amorphous InGaZnO₄ cooled from the melt at 3 K/ps, O atom (bonded to 1 In, 1 Ga and 1 Zn; 2.86 Å from the defect) at an O vacancy holding one H (charge -1; as H on metal; the missing O was bonded to 3 In; nearest metals In at 1.9 Å, In at 1.9 Å, In at 2.0 Å, Zn at 2.9 Å and Ga at 3.5 Å) / HSE06 on r2SCAN geometries (remark: such values missed their lab check; a learned potential made the glass; metals trap two of the electrons, and in HSE06 such forms are almost never as stable as charge +1; includes a lasting rearrangement of the glass) / ¹⁷O quadrupolar coupling constant C_Q 5.20 MHz
amorphous In-Zn oxide (In:Zn = 1:3), O atom (bonded to 1 In and 3 Zn; to 4 Zn without the defect; 3.71 Å from the defect) at an O vacancy holding one H (charge -1; as H on metal; the missing O was bonded to 1 In and 3 Zn; nearest metals Zn at 1.5 Å, Zn at 1.8 Å, In at 2.0 Å, Zn at 2.5 Å and Zn at 3.1 Å) / HSE06 on r2SCAN geometries (remark: such values missed their lab check; a learned potential made the glass; it may ionize in a larger cell; metals trap two of the electrons, and in HSE06 such forms are almost never as stable as charge +1) / ¹⁷O quadrupolar coupling constant C_Q 3.36 MHz
indium gallium oxide (amorphous, 1 In per 1 Ga), O atom (bonded to 1 In and 2 Ga; 3.14 Å from the defect) at interstitial H (charge -1; as H on metal; nearest metals Ga at 1.6 Å, Ga at 2.5 Å, Ga at 2.5 Å, In at 2.9 Å and Ga at 3.2 Å) / HSE06 on r2SCAN geometries (remark: such values missed their lab check; a learned potential made the glass; usually not the lowest form at this charge) / ¹⁷O quadrupolar coupling constant C_Q 6.27 MHz
indium gallium oxide (amorphous, 3 In per 1 Ga), O atom (bonded to 3 In at 2.06 to 2.11 Å) (the higher in coupling of 2 such), defect-free, melt-quenched sample 2 / r2SCAN with semicore states (remark: such values missed their lab check; a learned potential made the glass) / ¹⁷O quadrupolar coupling constant C_Q 5.54 MHz
amorphous In-Ga-Zn-O (In:Ga:Zn = 5:1:3), O atom (bonded to 2 In and 2 Zn; 2.71 Å from the defect) at an O vacancy holding two H (charge 0; as two H on metals; the missing O was bonded to 3 In and 1 Ga; nearest metals Ga at 1.9 Å, In at 2.3 Å, In at 2.3 Å, In at 2.4 Å and In at 3.5 Å) / LAK on r2SCAN geometries (remark: such values missed their lab check; a learned potential made the glass) / ¹⁷O quadrupolar coupling constant C_Q 2.38 MHz
amorphous In-Ga-Zn-O (In:Ga:Zn = 2:2:1), O atom (bonded to 2 In, 1 Ga and 1 Zn; 3.46 Å from the defect) at interstitial H (charge +1; as a hydroxyl; nearest metals Ga at 2.4 Å, In at 2.5 Å, Ga at 2.5 Å, Zn at 2.6 Å and Ga at 2.9 Å) / LAK on r2SCAN geometries (remark: such values missed their lab check; a learned potential made the glass) / ¹⁷O quadrupolar coupling constant C_Q 1.42 MHz
gallium zinc oxide (amorphous, 5 Ga per 1 Zn), O atom (neighbours Ga at 1.86 Å (which has 4 O), Ga at 1.87 Å (4 O), Zn at 1.97 Å (4 O); 2.23 Å from the defect) at an O vacancy (charge +2; the missing O was bonded to 2 Ga and 1 Zn; nearest metals Ga at 2.0 Å, Zn at 2.4 Å, Ga at 2.9 Å, Ga at 3.0 Å and Ga at 3.1 Å) / HSE06 on r2SCAN geometries (remark: such values missed their lab check; a learned potential made the glass; includes a lasting rearrangement of the glass) / ¹⁷O quadrupolar coupling constant C_Q 6.22 MHz / electric-field-gradient (EFG) asymmetry η 0.19
amorphous In-Ga-Zn-O (In:Ga:Zn = 1:3:6), O atom (bonded to 1 Ga and 3 Zn at 1.89 to 2.17 Å), defect-free, melt-quenched sample 3 / LAK on r2SCAN geometries (remark: such values missed their lab check; a learned potential made the glass; the sign means little, as η is near 1) / ¹⁷O quadrupolar coupling constant C_Q 2.94 MHz